DFT results

Q: What does rev-vdW-DF2//r2SCAN+rVV10 give for the etch step (*Ge)2SiCl2 → the surface without it + SiCl2(g) (SiCl2 leaving; once the site has reacted with 1 Cl2; Ge in place of two of the site's Si neighbours) on Si(100) 2×1 with both atoms of every dimer bearing one Cl (periodic surface cell, 1.18 nm² in area) (remark: r2SCAN+rVV10 missed its lab check on barriers; a lower path may exist; includes the strain of a crowded layer)?
A: The activation energy is 0.72 eV, the reverse barrier from the adsorbed products is 0.25 eV and the overall activation barrier including product desorption (maximum energy increase from any state to a subsequent one) is 0.75 eV.